| Formula | Symmetry | Functional | ΔHf [eV per atom] |
|---|---|---|---|
| hexagonal AuSiP | P63mc | optB86b-vdW | -0.18 |